With HSE06 on r2SCAN geometries, we obtain for an In atom (bonded to 6 O at 2.11 to 2.44 Å) in amorphous InGaZnO4 of low density (5.24 g/cm³) (defect-free, quenched sample 4) (remark: such values missed their lab check, which had only other elements; a learned potential made the glass) a quadrupole coupling C_Q of ¹¹⁵In of 223 MHz.
With HSE06 on r2SCAN geometries, we obtain for an In atom (bonded to 5 O; 3.81 Å from the defect) at an O vacancy holding one H (charge +1; as H on metal; the missing O was bonded to 3 In and 1 Zn; nearest metals In at 2.1 Å, In at 2.3 Å, Zn at 2.4 Å, In at 2.7 Å and Zn at 3.1 Å) in non-crystalline In–Ga–Zn oxide with [In]:[Ga]:[Zn] = 4:2:3 (remark: such values missed their lab check, which had only other elements; a learned potential made the glass) a quadrupole coupling C_Q of ¹¹⁵In of -187 MHz.
With LAK on r2SCAN geometries, we obtain for an In atom (bonded to 5 O; 3.21 Å from the defect) at interstitial H (charge -1; as a hydroxyl; nearest metals In at 2.6 Å, In at 2.6 Å, In at 3.2 Å, Ga at 3.3 Å and Zn at 3.7 Å) in non-crystalline In–Ga–Zn oxide with [In]:[Ga]:[Zn] = 3:1:1 (remark: such values missed their lab check, which had only other elements; a learned potential made the glass; metals trap two of the electrons, and in HSE06 such forms are almost never as stable as charge +1) a quadrupole coupling C_Q of ¹¹⁵In of 327 MHz.